B2GP-PLYP-D3(BJ)//ωB97X-D3(BJ) run on gas-phase dissociative ionization e⁻ + MoCp2(OH) → MoCp2 + OH⁺ + 2 e⁻ (remark: not checked against measurements) finished: thermochemical threshold Eth(0 K) = 16.16 eV
r2SCAN-D4//ωB97X-D3(BJ) run on gas-phase ion-pair formation e⁻ + SiMe(OEt)3 → SiMe(OEt)2⁺ + OEt⁻ + e⁻ (remark: not checked against measurements) finished: thermochemical threshold Eth(0 K) = 9.23 eV